ωB97M-V//ωB97X-D3(BJ) predicts that the gas-phase dissociation AlMeBr2 → AlMeBr + Br (remark: not checked against measurements) has a bond dissociation energy at 0 K of 4.37 eV.